Task: estimate the r²SCAN result for orthorhombic Eu4Ge3Si (#25).
Answer: mean Bader effective charge QB of Eu 1.19 e, mean Bader effective charge QB of Ge -1.21 e and mean Bader effective charge QB of Si -1.13 e

Q: What does r²SCAN give for Pt4Cu5Ag (Pmmm)?
A: The mean Bader effective charge QB of Pt is -0.44 e, the mean Bader effective charge QB of Cu is 0.35 e and the mean Bader effective charge QB of Ag is -0.01 e.

Task: estimate the r²SCAN result for cubic HfMoCr4 (#216).
Answer: mean Bader effective charge QB of Hf 1.40 e, mean Bader effective charge QB of Mo -0.16 e and mean Bader effective charge QB of Cr -0.31 e

Q: What does r²SCAN give for monoclinic Hf6CP2 (#14)?
A: The mean Bader effective charge QB of Hf is 1.07 e, the mean Bader effective charge QB of C is -2.19 e and the mean Bader effective charge QB of P is -2.10 e.

Task: estimate the r²SCAN result for RbLiU2S5 (I4/mcm).
Answer: mean Bader effective charge QB of Rb 0.82 e, mean Bader effective charge QB of Li 0.88 e, mean Bader effective charge QB of U 2.11 e and mean Bader effective charge QB of S -1.19 e

Task: estimate the r²SCAN result for D019 NbCo3.
Answer: mean Bader effective charge QB of Nb 1.16 e and mean Bader effective charge QB of Co -0.39 e

Q: What does r2SCAN+rVV10 give for monoclinic Cs2CuBr3 (#15)?
A: The mean Bader effective charge QB of Cs is 0.83 e, the mean Bader effective charge QB of Cu is 0.46 e and the mean Bader effective charge QB of Br is -0.71 e.

Task: estimate the r²SCAN result for V2Se3 (C2/c).
Answer: mean Bader effective charge QB of V 1.36 e and mean Bader effective charge QB of Se -0.90 e